DFT results

SiH<sub>2</sub>Cl<sub>2</sub>* dissociation to SiH<sub>2</sub>Cl* + Cl* on the (110) face of Si-terminated Mo<sub>3</sub>Si carrying 3.0 CO per nm², A = 1.35 nm² | r2SCAN+rVV10//rev-vdW-DF2 (remark: the same calculation in rev-vdW-DF2 missed its lab check on clean surfaces' barriers; an adsorbed state may be short-lived; it may split as it lands) | barrier height from the adsorbed reactant to the transition state: 0.31 eV
bond scission (CH<sub>3</sub>)<sub>3</sub>CNH<sub>2</sub>* → (CH<sub>3</sub>)<sub>3</sub>CNH* + H* on Mo(110) bearing 1.1 coadsorbed toluene per nm², A = 1.75 nm² | rev-vdW-DF2 (remark: this method missed its lab check on clean surfaces' barriers) | barrier height from the adsorbed reactant to the transition state: 0.63 eV
breakdown of CCHCC already adsorbed on iridium (100) into CHC* and C2* | RPBE//rev-vdW-DF2 | barrier height from the adsorbed reactant to the transition state: 1.49 eV
the reaction Ru(cymene)(chd)* → Ru(cymene)* + chd* on Ru(10-15) precovered with 5.9 O per nm², 1.69 nm² cell, chd: 1,3-cyclohexadiene, cymene: p-cymene | rev-vdW-DF2 (remark: this method missed its lab check on clean surfaces' barriers; the layer rearranges into a higher form than its reference, and a lower one may exist; an adsorbate's ring lies on the surface, and has nearly left its metal; an adsorbed state may be short-lived; it may split as it lands; the barrier may be far too high, as the path may not begin at the reactant's lowest pose; the search may have missed a lower arrangement of the layer) | barrier height from the adsorbed reactant to the transition state: 0.69 eV